Relaxed structures from a DFT study of W(C2H5)Cl5 adsorbed on W(110)

They can include metastable forms and reference structures, such as a clean host or a free molecule. Learned potentials proposed many of the starting structures, and made any amorphous part.

A slab (C2Cl5H5W65), relaxed in rev-vdW-DF2 with the first 32 atoms held:
77
Lattice="10.9878 0 0 -3.6626 10.3594 0 0 0 27.5" pbc="T T F"
W 0 0 6
W 2.747 0 6
W 5.494 0 6
W 8.241 0 6
W -0.916 2.59 6
W 1.831 2.59 6
W 4.578 2.59 6
W 7.325 2.59 6
W -1.831 5.18 6
W 0.916 5.18 6
W 3.663 5.18 6
W 6.41 5.18 6
W -2.747 7.769 6
W 0 7.769 6
W 2.747 7.769 6
W 5.494 7.769 6
W 0.916 1.295 8.243
W 3.663 1.295 8.243
W 6.41 1.295 8.243
W 9.156 1.295 8.243
W 0 3.885 8.243
W 2.747 3.885 8.243
W 5.494 3.885 8.243
W 8.241 3.885 8.243
W -0.916 6.475 8.243
W 1.831 6.475 8.243
W 4.578 6.475 8.243
W 7.325 6.475 8.243
W -1.831 9.064 8.243
W 0.916 9.064 8.243
W 3.663 9.064 8.243
W 6.41 9.064 8.243
W 2.757 0.007 10.469
W 5.503 0 10.483
W 8.235 0.005 10.5
W -0.895 2.601 10.467
W 1.829 2.592 10.488
W 4.587 2.594 10.502
W 7.332 2.589 10.484
W 0.916 5.176 10.508
W 3.665 5.182 10.491
W 6.403 5.173 10.477
W 9.142 5.174 10.473
W -0.01 7.775 10.496
W 2.736 7.757 10.462
W 5.489 7.774 10.491
W 8.236 7.766 10.501
W -3.66 10.353 10.494
W 3.687 1.223 12.611
W 5.55 3.852 12.646
W 8.247 3.92 12.64
W 1.86 6.472 12.647
W 0.961 1.296 12.678
W 9.163 1.315 12.69
W -0.056 3.918 12.658
W 2.744 3.882 12.734
W -0.876 6.439 12.696
W 4.552 6.468 12.661
W 7.364 6.48 12.657
W 3.652 9.029 12.697
W -1.874 9.135 12.677
W 0.866 9.053 12.675
W 6.333 9.11 12.737
W 6.424 1.288 12.795
H 5.771 1.902 14.613
Cl 1.169 2.979 14.618
Cl 4.36 4.749 14.641
Cl 0.607 7.334 14.633
Cl 7.773 8.107 14.576
W 8.201 0.019 14.683
C 6.523 1.227 15.186
H 1.117 10.357 15.596
H 7.091 1.992 15.754
C 5.719 0.284 16.094
H 2.584 9.693 16.311
Cl 5.671 9.685 16.57
H 5.505 0.757 17.065
